DFT results

Within r2SCAN+rVV10, the band of the Hf-O stretch of OH bonded to Hf (mixed with the bend of OH bonded to Hf; the higher in wavenumber of 2 such; one mode per cell) at the reacting site before the step Hf-O-H* + HfCl4 → Hf-O-HfCl3* + HCl (earlier: HfCl4 binds at O-H and loses Cl as HCl, then H2O replaces the grafted group's Cl with OH, releasing HCl (three times)) on α-cristobalite SiO<sub>2</sub>(101) surface with 4.9 single silanol groups per nm² (supercell cross-section 1.6 nm²) (remark: not checked against measurements; less sure, as it couples to atoms that were held) is found to have an IR intensity per cell with the field normal to the surface of 0.7 km/mol.